Q: What does MEAM (force field) give for FeSi-type AlPt (+3.6% uniaxial strain along [111])?
A: The E_strained − E_unstrained is 7.391 meV per atom and the uniaxial stress (tension positive) is 4.109 GPa.

Task: estimate the DFT (PBEsol) result for NbNi (P4/mmm).
Answer: θD from elastic constants 343.9 K

Q: What does DFT (PBEsol) give for tetragonal zirconium monosulfide (P4/nmm, No. 129) (+2% biaxial strain in the (001) plane)?
A: The density of states within about 0.2 eV of the Fermi energy is 0.630 states/eV per atom and the avg. in-plane stress (+ = tension) is 5.526 GPa.

Q: What does DFT (PBEsol) give for rhombohedral ordered BaMg1.5Zn0.5 (R-3m, No. 166) (remark: without LO-TO splitting)?
A: The highest Γ-point phonon frequency is 231 1/cm.

Q: What does SCAN give for cubic RhGe2 (Fm-3m, No. 225)?
A: The density of states within about 0.2 eV of the Fermi energy is 0.368 states/eV per atom and the ⟨vF⟩ is 7.903 10⁵ m/s.

Task: estimate the DFT (r2SCAN) result for tetragonal Pb3BaO4 (I4mm, No. 107) (remark: doubtful: it relaxed to a cell whose proportions differ from the given one's by over 8%).
Answer: enthalpy of formation -1.61 eV/atom

Q: What does DFT (r2SCAN) give for tetragonal Sr2OTe (P4/nmm, No. 129)?
A: The a is 4.783 angstrom, the unit cell dimension c is 9.528 angstrom, the mass density is 4.858 g/cm^3 and the average distance from each atom to its closest neighbor is 2.656 angstrom.

Q: What does HISS give for orthorhombic ZrSc2N2 (Immm, No. 71)?
A: The atomic volume is 14.0 Å³ per atom.